Na3Li3ZnNi2O6 [P31m] | MACE-MPA-0 (machine-learned potential) | bulk modulus B0: 68 GPa
Cu2ZnAl2 [Pmmn] | PBEsol | bulk modulus B0: 114 GPa
CdInGaSiAs4 [I-4] | PET-OMat-S (machine-learned potential) | bulk modulus B0: 55 GPa
Sr2ScAgTe4 [P2/m] | PBEsol | bulk modulus B0: 46 GPa
GaAlO3 [R3c] | PBEsol | bulk modulus B0: 230 GPa
HfSi2C3 [Imm2] | r2SCAN | bulk modulus B0: 194 GPa
In3Ga4PAs6 [Cm] | GFN1-xTB (tight binding) | bulk modulus B0: 62 GPa
RuRh2Co [R-3m] | MACE-MPA-0 (machine-learned potential) | bulk modulus B0: 271 GPa
Fe4Co4Ni5 [I4/m] | PBEsol | bulk modulus B0: 223 GPa
Y3CuZnAg [I4/mmm] | PET-OMAD-S (machine-learned potential) | bulk modulus B0: 68 GPa
SrAuP [Immm] | PBEsol | bulk modulus B0: 72 GPa
Ni4AgAl5 [P4/mmm] | MACE-MPA-0 (machine-learned potential) | bulk modulus B0: 138 GPa